DFT results

An O atom (neighbours Ga at 1.82 Å (which has 4 O), Zn at 2.01 Å (4 O), Zn at 2.01 Å (4 O), Zn at 2.09 Å (4 O)) in low-density a-InGaZnO4 (ρ = 5.24 g/cm³) (defect-free quenched configuration #4, spectral broadening 1 eV, measured ZnO peak used as the energy calibration standard) was studied in r2SCAN with half a core hole (remark: such values missed their lab check; a learned potential made the glass), where its oxygen K-edge photoabsorption onset (defined by σ reaching 0.25 Mb) equals 532.42 eV, its center of gravity of the O K-edge absorption from 528 to 548 eV equals 538.97 eV and its O K-edge absorption peak energy (single peak) equals 536.7 eV.
Within LAK with a full core hole on r2SCAN geometries, an O atom (neighbours Zn at 1.92 Å (which has 5 O), In at 2.07 Å (5 O), In at 2.10 Å (6 O)) in amorphous phase of In-Ga-Zn-O with 3:1:2 cation stoichiometry (defect-free quenched configuration #1, spectral broadening 1 eV, measured ZnO peak used as the energy calibration standard) (remark: such values missed their lab check; a learned potential made the glass) is found to have an oxygen K-edge photoabsorption onset (defined by σ reaching 0.25 Mb) of 531.29 eV, a center of gravity of the O K-edge absorption from 528 to 548 eV of 538.58 eV, an O K-edge XAS peak position (1st of 4 peaks) of 532.9 eV, an O K-edge absorption peak energy (2nd of 4 peaks) of 534.9 eV, a hν at O K-edge XAS peak 3 of 4 of 542.5 eV and an O K-edge NEXAFS peak position (4th of 4) of 545.1 eV.